Computed values

Compound, Space group, Case, Theory, Remark, Surface energy per unit area [J m⁻²], experimental value
rhombohedral MgZnO2 (11-20), R-3m, 6.1 Å film, PET-OMAD-S+D3(BJ) (machine-learned potential), -, 2.4, -
monoclinic Pb7S6Se (100), C2/m, 8.6 Å film, r2SCAN+rVV10, -, 0.6, -
cubic HfCoSi (110), F-43m, 10.2 Å film, DFT (PBE), -, 1.7, -
rhombohedral Na2Li2TeSe (11-20), R3m, 9.4 Å film, PET-MAD-S 1.6 (machine-learned potential), -, 0.3, -
orthorhombic AuCuSn2 (010), Imm2, 5.3 Å film, DFT-LDA, doubtful: it includes the strain energy of another functional's geometry, 1.4, -
orthorhombic Li2Mg (100), Cmcm, 9.8 Å film, PBE+D3(BJ), doubtful: it includes the strain energy of another functional's geometry, 0.8, -
orthorhombic Hg2ZnTe3 (010), Imm2, 20.0 Å film, DFT-LDA, -, 0.3, -
alpha-quartz SiO2, P3221, "(0001) surface, 9.1 Å film", r2SCAN meta-GGA, doubtful: it includes the strain energy of another functional's geometry, 2.6, "SiO2 (quartz, P3121): mean surface energy 0.78 J/m² (powder)"
cubic NbCd3 (111), Pm-3m, 7.3 Å film, BLYP, doubtful: it includes the strain energy of another functional's geometry, 1.0, -
tetragonal Ni2TlSe2 (101), I4/mmm, 11.0 Å film, MACE-MPA-0 (machine-learned potential), -, 0.2, -
tetragonal Sr4Bi2O (100), I4/mmm, 10.1 Å film, DFT (PBE), -, 0.7, -
trigonal Rh3Si2 (0001), P-3m1, 15.1 Å film, DFT (PBE), doubtful: it includes the strain energy of another functional's geometry, 1.7, -
Pd4Se, P-421c, "(001) surface, 8.5 Å film", DFT (PBEsol), -, 1.4, -
tetragonal MoGeSi (110), I4mm, 11.6 Å film, PET-OMAD-S (machine-learned potential), -, 1.9, -
trigonal TiO2 (10-11), P3221, 3.9 Å film, vdW-DF-cx, doubtful: it includes the strain energy of another functional's geometry, 0.6, "TiO2 (rutile, P42/mnm): mean surface energy 2.2 J/m² (surface enthalpy)"
TaNbC2, P-6m2, "(11-20) surface, 7.6 Å film", r2SCAN meta-GGA, doubtful: it includes the strain energy of another functional's geometry, 2.6, -